{"compound": "Bi2Mg2Sr", "space_group": "I4/mmm", "method": "DFT (PBEsol)", "V/N [Å³/atom]": 30.2}